First-principles data

According to r²SCAN+U shifted to the HSE06 gap, monoclinic LiZn2V3O8 (#15) has an index of refraction for 589 nm light polarized perpendicular to the bc-plane of 2.17, a b-axis refractive index at 589 nm of 2.63 and a refractive index at 589 nm for light polarized along c of 3.15.
At the r²SCAN+U shifted to the HSE06 gap level, tetragonal FeRhNbO6 (#102) shows an ordinary index no at 589 nm (E ⊥ c) of 3.57 and a refractive index at 589 nm for light polarized along c of 3.38.
According to r²SCAN shifted to the HSE06 gap, monoclinic TiSnO4 (#8) has a n (λ = 589 nm, E at 26° to c) of 2.14, a b-axis refractive index at 589 nm of 2.18 and a n (λ = 589 nm, E at 48° to a) of 2.31.
According to r²SCAN shifted to the HSE06 gap, monoclinic vanadyl arsenate (#9) has a n (λ = 589 nm, E at 26° to c) of 2.10, a n (λ = 589 nm, E at 53° to a) of 2.16 and a b-axis refractive index at 589 nm of 2.17.
According to r²SCAN shifted to the HSE06 gap, monoclinic NaCl2F8 (#15) has a n (λ = 589 nm, E at 26° to a) of 0.01, a b-axis refractive index at 589 nm of 1.97 and a n (λ = 589 nm, E at 35° to c) of 1.99.
At the r²SCAN+rVV10 shifted to the HSE06 gap level, trigonal TlSnAsF6 (#143) shows an ordinary index no at 589 nm (E ⊥ c) of 1.82 and a refractive index at 589 nm for light polarized along c of 1.74.
At the r²SCAN+rVV10 shifted to the HSE06 gap level, monoclinic Tl3IrF7 (#8) shows a n (λ = 589 nm, E at 10° to a) of 1.80, a b-axis refractive index at 589 nm of 1.89 and a principal refractive index at 589 nm (axis nearly normal to the ab plane) of 2.34.
At the r²SCAN+rVV10 shifted to the HSE06 gap level, tetragonal FrLiMgTe2 (#119) shows an ordinary index no at 589 nm (E ⊥ c) of 2.36 and a refractive index at 589 nm for light polarized along c of 2.35.
At the r²SCAN+rVV10 shifted to the HSE06 gap level, Cs3Li2PuBr9 (P-3m1) shows an ordinary index no at 589 nm (E ⊥ c) of 1.91 and a refractive index at 589 nm for light polarized along c of 2.09.
At the r²SCAN+rVV10 shifted to the HSE06 gap level, HfTiS4 (C2/m) shows an index of refraction for 589 nm light polarized perpendicular to the bc-plane of 3.41, a b-axis refractive index at 589 nm of 4.09 and a refractive index at 589 nm for light polarized along c of 4.40.
According to r²SCAN+rVV10 shifted to the HSE06 gap, orthorhombic lanthanum(III) selenide (#62) has an index of refraction along a at a wavelength of 589 nm of 3.20, a b-axis refractive index at 589 nm of 3.17 and a refractive index at 589 nm for light polarized along c of 3.26.
According to r²SCAN shifted to the HSE06 gap, rhombohedral SrPd(SO4)2 (#148) has an ordinary index no at 589 nm (E ⊥ c) of 1.81 and a refractive index at 589 nm for light polarized along c of 1.80.